Simulation summary

compound	space group	method	remark	reaction energy for loss of solid Ga [eV per Ga atom]
Rh-Ga compound Rh₃Ga	I4/mmm	DFT (r2SCAN)	the crystal is unstable	1.40
Rh-Ga compound Rh₆Ga₅	I4/mmm	DFT (r2SCAN)	-	1.45